rev-vdW-DF2 predicts that the reaction CHC(O)CC(C)O* + O* → CC(O)CC(C)O* + OH* on Mo(321) has a breaking C-H bond distance at the TS of 1.51 angstrom, a dTS(H-O), forming bond of 1.19 angstrom, a TS imaginary mode frequency with a frozen slab (absolute value) of 1443 1/cm, a q_Bader(ads) at the TS of -4.05 e and a zero-point energy contribution to the forward activation barrier of -0.14 eV. rev-vdW-DF2 predicts that the reaction CH4* → CH3* + H* on Ru(0001) has a breaking C-H bond distance at the TS of 1.56 angstrom, a TS imaginary mode frequency with a frozen slab (absolute value) of 978 1/cm, a q_Bader(ads) at the TS of -0.15 e and a zero-point energy contribution to the forward activation barrier of -0.14 eV. rev-vdW-DF2 predicts that the dissociation of adsorbed CHCHCHCHCCHO into adsorbed CCHCHCHCCHO and H on Ir(211) has a breaking C-H bond distance at the TS of 1.41 angstrom, a TS imaginary mode frequency with a frozen slab (absolute value) of 627 1/cm, a q_Bader(ads) at the TS of -0.65 e and a zero-point energy contribution to the forward activation barrier of -0.12 eV. rev-vdW-DF2 gives the reaction (MeCp)* + O* → cyclo[C(CH2)CHCHCHCH]* + OH* on Rh(111) (remark: the barrier may be too low, as DFT didn't follow the whole path) a breaking C-H bond distance at the TS of 1.48 angstrom, a dTS(H-O), forming bond of 1.12 angstrom, a TS imaginary mode frequency with a frozen slab (absolute value) of 719 1/cm, a q_Bader(ads) at the TS of -0.71 e and a zero-point energy contribution to the forward activation barrier of -0.14 eV. rev-vdW-DF2 gives the reaction CH2CH2OH* → CH2CHOH* + H* on Pt(111) a breaking C-H bond distance at the TS of 1.65 angstrom, a TS imaginary mode frequency with a frozen slab (absolute value) of 570 1/cm, a q_Bader(ads) at the TS of 0.28 e and a zero-point energy contribution to the forward activation barrier of -0.19 eV. rev-vdW-DF2 gives the dissociation of adsorbed HN(CH3)2 into adsorbed CH3NHCH2 and H on Cu(111) a breaking C-H bond distance at the TS of 2.07 angstrom, a TS imaginary mode frequency with a frozen slab (absolute value) of 75 1/cm, a q_Bader(ads) at the TS of 0.16 e and a zero-point energy contribution to the forward activation barrier of -0.21 eV. rev-vdW-DF2 predicts that the conversion of acac* and O* into CH3C(O)CHC(CH2)O* and OH* over Co(0001) (acac: acetylacetonate) (remark: the barrier may be too low, as DFT didn't follow the whole path) has a breaking C-H bond distance at the TS of 1.50 angstrom, a dTS(H-O), forming bond of 1.15 angstrom, a TS imaginary mode frequency with a frozen slab (absolute value) of 1028 1/cm, a q_Bader(ads) at the TS of -1.85 e and a zero-point energy contribution to the forward activation barrier of -0.15 eV. rev-vdW-DF2 gives the reaction CH2CHCH* → CHCHCH* + H* on Ni(111) a breaking C-H bond distance at the TS of 1.70 angstrom, a TS imaginary mode frequency with a frozen slab (absolute value) of 826 1/cm, a q_Bader(ads) at the TS of -0.64 e and a zero-point energy contribution to the forward activation barrier of -0.13 eV.